According to ωB97M-V//r2SCAN+rVV10, the reaction Sn* + 4 F* + SiCl4(g) → Sn vacancy + SnF3Cl(g) + SiFCl3(g) at a top Sn atom (originally bonded to 6 F) on (001) facet of SnF$_4$ (1.65 nm² supercell) (remark: r2SCAN+rVV10 missed its lab check on which materials etch) has an overall reaction energy per atom removed of 3.33 eV.

According to r2SCAN, wz-AlN with a cation-site B concentration of 16.7% ((0001) film, ε$_{xx}$ = ε$_{yy}$ = -3%, single SQS cell (Al$_{40}$B$_8$N$_{48}$)) (remark: the same calculation in r2SCAN+rVV10 missed its lab check; linear only in small strains; functionals disagree widely) has an electromechanical coupling kt² of 0.1 %.